Simulation summary

r²SCAN shifted to the HSE06 gap predicts that the bismuth magnesium titanium oxide Bi2MgTiO6 (P1) has a direct absorption onset at α = 1 μm⁻¹ of 4.39 eV, a calculated optical absorption onset relative to Eg of 1.05 eV, a direct absorption onset at α = 10 μm⁻¹ of 4.66 eV, a direct contribution to the absorption coefficient at 589 nm of 0.00 per μm and an ideal solar cell efficiency for a 0.5 μm thick absorber with direct absorption only of 0.0 %.